DFT (PBEsol) gives the BaLa2HfO6 (001) surface (space group P2_1/c) (17.4 Å slab) a surface energy σ of 1.04 J/m2.
LAK gives the In2AlPAs2 (010) surface (space group Cm) (8.3 Å slab) (remark: doubtful: it includes the strain energy of another functional's geometry) a surface energy σ of 0.69 J/m2.
DFT-LDA predicts that the (110) surface of Ti2CN (space group P4/mmm) (6.4 Å film) (remark: doubtful: it includes the strain energy of another functional's geometry) has a surface energy σ of 1.97 J/m2.
RPBE predicts that the HfWTe8 (100) surface (space group P422) (13.2 Å slab) has a surface energy σ of 0.09 J/m2.
DFT (PBE) gives the HfTi2N3 (001) surface (space group Immm) (18.5 Å slab) a surface energy σ of 2.62 J/m2.
DFT (PBE) predicts that the (11-20) surface of Ga2Al3As4Sb (space group R3m) (4.1 Å film) has a surface energy σ of 0.47 J/m2.
PBEsol+D3(BJ) predicts that the Al2GaP2As (010) surface (space group Imm2) (17.6 Å slab) (remark: doubtful: it includes the strain energy of another functional's geometry) has a surface energy σ of 1.29 J/m2.
DFT-LDA predicts that the (100) surface of Co2NiSi6 (space group I4/mmm) (7.5 Å film) (remark: doubtful: it includes the strain energy of another functional's geometry) has a surface energy σ of 2.02 J/m2.